DFT results

According to HSE06+D3(BJ), Pt2 Se5 Te3 Zr2 in P3m1 (remark: doubtful: it includes the strain energy of another functional's geometry) has a ΔE_f of -0.9 eV per atom.